Simulation summary

Task: estimate the r2SCAN result for the (110) surface of orthorhombic ThGe2 in No. 65.
Answer: surface energy γ 0.99 J/m^2

Task: estimate the r2SCAN+rVV10 result for the (210) surface of monoclinic K2GeTe4 in No. 14.
Answer: surface energy γ 0.24 J/m^2

Task: estimate the r2SCAN result for the (100) surface of spinel MnSc2Se4 (remark: may be polar).
Answer: surface energy γ 0.68 J/m^2

Q: What does r2SCAN give for the (331) surface of BeAlB in F-43m?
A: The surface energy γ is 1.87 J/m^2.

Q: What does r2SCAN+rVV10 give for the (10-10) surface of trigonal Mg4Sb2O9 in No. 165?
A: The surface energy γ is 1.68 J/m^2.

Task: estimate the r2SCAN result for the (110) surface of orthorhombic FeCo6Al5 in No. 65.
Answer: surface energy γ 2.61 J/m^2

Q: What does r2SCAN give for the (211) surface of cubic BaAu4Sn12 in No. 204?
A: The surface energy γ is 0.72 J/m^2.

Task: estimate the r2SCAN result for the (100) surface of orthorhombic Sc2Mo3O12.
Answer: surface energy γ 0.37 J/m^2

Task: estimate the r2SCAN result for the (331) surface of cubic CoNiGa2 in No. 225.
Answer: surface energy γ 1.60 J/m^2

Q: What does r2SCAN+rVV10 give for the (101) surface of Ca2Sn2As3P in C2?
A: The surface energy γ is 0.64 J/m^2.

Q: What does r2SCAN give for the (100) surface of cubic ordered In0.25Ga0.75N in No. 215 (remark: may be polar)?
A: The surface energy γ is 2.42 J/m^2.

Q: What does r2SCAN give for the (103) surface of tetragonal Cs4K2Au in No. 139 (remark: perhaps lowered by a distortion)?
A: The surface energy γ is 0.09 J/m^2.

Task: estimate the r2SCAN+rVV10 result for the (110) surface of orthorhombic MgGa2SnN4 in No. 31.
Answer: surface energy γ 1.79 J/m^2

Task: estimate the r2SCAN+rVV10 result for the (110) surface of tetragonal NbTe4 in No. 124.
Answer: surface energy γ 0.32 J/m^2

Q: What does r2SCAN+rVV10 give for the (321) surface of Ta3Al in Pm-3n?
A: The surface energy γ is 2.72 J/m^2.

Q: What does r2SCAN+rVV10 give for the (210) surface of cubic PbTiO3?
A: The surface energy γ is 1.16 J/m^2.